Formula & Space group & System & Method & Remark & Result \\
\hline
3C-SiC & F-43m & Ru on C's site, neutral, 1e20 defects/cm³ & PBEsol (partly with r2SCAN force constants) + T-matrix and Boltzmann transport & the same calculation in r2SCAN missed its lab check; from a small supercell, whose images affect the defect strongly & mean phonon-defect scattering rate τ⁻¹ at a frequency of 2 THz 3.0 ns⁻¹; mean phonon-defect scattering rate τ⁻¹ at a frequency of 3 THz 780 ns⁻¹; mean phonon-defect scattering rate τ⁻¹ at a frequency of 4 THz 31 ns⁻¹; mean phonon-defect scattering rate τ⁻¹ at a frequency of 6 THz 46 ns⁻¹; mean phonon-defect scattering rate τ⁻¹ at a frequency of 8 THz 140 ns⁻¹; mean phonon-defect scattering rate τ⁻¹ at a frequency of 12 THz 120 ns⁻¹ \\
monoclinic HfO2 & P21/c & C on Hf's site, charge -4, C relaxed off the site, like an interstitial beside a vacancy, no free-carrier scattering, 1e20 defects/cm³ & HSE06 (partly with r2SCAN force constants) + T-matrix and Boltzmann transport & the same calculation in r2SCAN missed its lab check on dopants that give free carriers; the defect's scattering is probably a little low; the host's anharmonic force constants fit less well than usual & mean phonon-defect scattering rate τ⁻¹ at a frequency of 1.5 THz 23 ns⁻¹; mean phonon-defect scattering rate τ⁻¹ at a frequency of 2 THz 81 ns⁻¹; mean phonon-defect scattering rate τ⁻¹ at a frequency of 3 THz 150 ns⁻¹; mean phonon-defect scattering rate τ⁻¹ at a frequency of 4 THz 140 ns⁻¹; mean phonon-defect scattering rate τ⁻¹ at a frequency of 6 THz 170 ns⁻¹; mean phonon-defect scattering rate τ⁻¹ at a frequency of 8 THz 190 ns⁻¹ \\